First-principles data

LAK on r2SCAN geometries gives an O atom (bonded to 3 Ga; 1.52 Å from the defect) at an O vacancy (charge +2; the missing O was bonded to 1 In and 2 Ga; nearest metals Ga at 1.7 Å, Ga at 1.8 Å, In at 2.1 Å, Ga at 2.9 Å and Ga at 3.2 Å) in amorphous In-Ga oxide (In:Ga = 1:1) (remark: such values missed their lab check; a learned potential made the glass; includes a lasting rearrangement of the glass) a ¹⁷O QCC (C_Q) of 4.20 MHz.